* ZrSSe, 2D sheet, isotropic in-plane strain of +1.6%: WC+SOC mh* (harmonic average over directions) 0.188 m_e